Calculations on the reaction C4H11O2Si* + H* → C4H10 + H2O2Si* at a full inhibitor layer of butyltrihydroxysilane (bound by Si(nBu)(OH)3 + H* → SiC4H11O2* + H2O; 2.8 per nm²) on amorphous SiO$_2$ surface bearing 4.1 OH groups per nm² (1.45 nm² supercell) with transition-state theory on ωB97M-V//r2SCAN+rVV10 (remark: r2SCAN+rVV10 missed its lab check on layers' densities and losses; a higher saddle may lie on the way; one patch of a glass that a learned potential made; the slab has a lower form; with estimated vibrations) yield a log10 of the forward reaction rate constant in s⁻¹, T = 250 °C of -11.4. With HSE06, we obtain for an O vacancy holding one H (charge 0; as H on metal; the missing O was bonded to 3 In and 1 Ga; nearest metals In at 1.8 Å, In at 2.4 Å, Ga at 2.5 Å, In at 3.5 Å and In at 3.6 Å) in amorphous In-Ga-Zn oxide (In:Ga:Zn = 2:1:1) (remark: not checked against measurements; a learned potential made the glass) an E$_q$ − ½(E_(q−1) + E_(q+1)) (> 0: charge state q never stable) of 0.63 eV. With ωB97M-V//ωB97X-D3(BJ), we obtain for the reactant complex (RC) for the ligand-exchange reaction NbF$_5$ + SiH$_2$Cl$_2$ → NbClF$_4$ + SiH$_2$ClF in the gas phase (S = 0) (remark: not checked against measurements) a H − H(separated reactants) at 298 K of -25.3 kJ mol⁻¹. With r2SCAN+rVV10, we obtain for rutile TiO$_2$ (I-4 film in (001) orientation, strained +2% along both in-plane directions) (remark: not checked against measurements; its symmetry isn't settled) a normalised weight w_O at the valence band edge of 0.95, a normalised weight w_Ti at the valence band edge of 0.05 and a normalized projection of the CBM onto Ti atoms of 0.96. With r2SCAN with semicore states, we obtain for an In atom (bonded to 4 O at 2.00 to 2.08 Å) in low-density a-InGaZnO$_4$ (ρ = 4.75 g/cm³) (defect-free quenched configuration #3) (remark: such values missed their lab check, which had only other elements; a learned potential made the glass; the sign means little, as η is near 1) an indium-115 quadrupolar coupling C_Q of -241 MHz. With ωB97M-V//ωB97X-D3(BJ), we obtain for the gas-phase DEA reaction CHFI + e⁻ → CHF + I⁻ (remark: not checked against measurements) a thermochemical reaction threshold ΔE(0 K) of -0.94 eV. Calculations on the second transition state in the aqueous cleavage of the Si-Si bond of Si(SiH3)(SnH3)(OH)-SiH3 (a cluster model of SiGeSn) by HF2⁻ (3 further explicit waters, etchant at 1 mol/L, associative path; at this point: Si-Si breaks and 2 H transfers) with B3LYP-D4/C-PCM yield a d(Si–Si) for the bond to the leaving group of 3.067 Å and an imaginary frequency (absolute value) of 116 1/cm. With DD-PBE0, we obtain for substitutional F at the O site in a-InGaZnO with In:Ga:Zn = 1:2:1 (where the host O had bonds of 1.99, 2.16, 2.18 and 2.23 Å to Zn, In, Ga and In, respectively) (remark: a learned potential made the glass; not checked against measurements; one site in one model) a reaction energy ΔE for V_O (charge 0) + ½F$_2$ → filled site (charge +1) with E$_F$ at the conduction band minimum (negative if favourable) of -4.24 eV and a reaction energy ΔE for V_O (charge +2) + ½F$_2$ → filled site (charge +1) with E$_F$ at the conduction band minimum (negative if favourable) of -5.90 eV.